a Si vacancy near the interface of SiO2 on 4H-SiC(1-100), 5.5 Å into the 4H-SiC from interface 1, at a site bonded to 4 C | HSE (remark: one site in one model; this method missed its lab check) | C-13 Fermi contact hyperfine constant A_iso of the most spin-polarized atom, charge state -3 137.0 MHz